Computed values

When a (11-20)-oriented SnAuBa surface (P6<sub>3</sub>/mmc) (9.4 Å film) is calculated with r2SCAN+SOC, the E<sub>vac</sub> − E<sub>F</sub> is 3.5 eV.
When the neutral Va<sub>F</sub> defect (site 1 of 2) in RbH<sub>4</sub>VO<sub>2</sub>F<sub>4</sub> (C2/c) (24-atom cell) is calculated with HSE06 hybrid DFT (remark: doubtful), the computed max. energy gap near E<sub>F</sub> is 2.311 eV.
When the neutral Va<sub>O</sub> defect (site 3 of 5) in Hf<sub>2</sub>MgO<sub>5</sub> (Cmc2<sub>1</sub>) (32-atom cell) is calculated with DFT (PBEsol), the computed max. energy gap near E<sub>F</sub> is 2.507 eV and the computed energy of the lowest unoccupied state relative to the highest occupied state is 2.009 eV.
We ran r2SCAN+rVV10 on the Pt<sub>Ag</sub> defect in GaCd<sub>2</sub>AgS<sub>4</sub> (Pmn2<sub>1</sub>) (1 in 4) and found that its cell spin magnetic moment is 1 μ_B and its largest atomic spin magnetic moment is 0.501 μ_B.
We ran DFT (PBEsol) on a (110)-oriented AgScCs<sub>2</sub>F<sub>6</sub> surface (Fm-3m) (6.3 Å film) and found that its ionisation energy is 6.3 eV.
When GaLa<sub>3</sub>O (P4/mmm) is calculated with MACE-MPA-0 (machine-learned potential) (remark: doubtful: it relaxed to a cell whose proportions differ from the given one's by over 8%), the c<sub>44</sub> is 28.67 GPa, the Voigt-Reuss-Hill Poisson ratio ν<sub>VRH</sub> is 0.336, the polycrystalline P-wave velocity is 3.587 km s⁻¹, the v<sub>t</sub> (polycrystal) is 1.782 km s⁻¹ and the θ<sub>D</sub> from elastic constants is 205.5 K.
When the neutral Va<sub>Zr</sub> defect in Zr<sub>2</sub>HfB<sub>6</sub> (P-31m) (27-atom cell) is calculated with HISS, the density of electronic states g(E) within roughly 0.4 eV on either side of the Fermi level is 0.145 states/eV per atom.
When an isolated sheet of NiMg<sub>2</sub>Br<sub>6</sub> (C2/m) (2 layers) is calculated with LDA (VWN), the computed energy band gap is 0.7 eV.
We ran DFT-LDA on an isolated sheet of ordered Hf<sub>0.8</sub>Zr<sub>0.2</sub>Se<sub>2</sub> (C2/m) (1 layer) and found that its electron affinity χ is 5.3 eV.
We ran HSE06 hybrid DFT on GaSi<sub>3</sub>C<sub>3</sub>N (Pm) and found that its Voigt–Reuss–Hill shear modulus is 175.8 GPa, its Young's modulus E in the Hill approximation is 418.6 GPa, its Voigt-Reuss-Hill Poisson ratio ν<sub>VRH</sub> is 0.190, its estimated Vickers hardness (empirical correlation) is 26.55 GPa, its polycrystalline P-wave velocity is 10.66 km s⁻¹ and its v<sub>t</sub> (polycrystal) is 6.596 km s⁻¹.
We ran PBEsol+SOC on the K<sub>Eu</sub> defect in Ag<sub>5</sub>Eu (P6/mmm) (1 in 6) and found that its density of electronic states g(E) within roughly 0.4 eV on either side of the Fermi level is 1.067 states/eV per atom, its cell spin magnetic moment is 35.58 μ_B, its largest atomic spin magnetic moment is 6.566 μ_B and its maximum magnitude of the site-projected orbital moment is 0.360 μ_B.
When a (001)-oriented HgSe surface (Pmmn) (6.4 Å film) is calculated with GAM, the electron affinity χ is 4.4 eV.
When a (100)-oriented BiSO surface (I4/mmm) (3.9 Å film) is calculated with HSE06 hybrid DFT, the electron affinity χ is 3.2 eV.
We ran MACE-MPA-0+D3(BJ) (machine-learned potential) on Bi<sub>2</sub>Cu<sub>2</sub>O<sub>2</sub>SSe (P4mm) and found that its Voigt–Reuss–Hill shear modulus is 34.14 GPa, its Young's modulus E in the Hill approximation is 91.13 GPa, its c<sub>11</sub> is 156.0 GPa, its c<sub>12</sub> is 75.96 GPa, its c<sub>13</sub> is 67.68 GPa and its c<sub>33</sub> is 109.3 GPa.
We ran r2SCAN meta-GGA on the Mg<sub>Au</sub> defect in AuK<sub>2</sub>Sb (Cmcm) (1 in 8) (remark: doubtful) and found that its substitutional energy is 0.8 eV.
We ran HSE06 hybrid DFT on the Al<sub>In</sub> defect (site 3 of 3) in In<sub>6</sub>Ni (P4/mmm) (1 in 24) and found that its density of electronic states g(E) within roughly 0.4 eV on either side of the Fermi level is 0.412 states/eV per atom.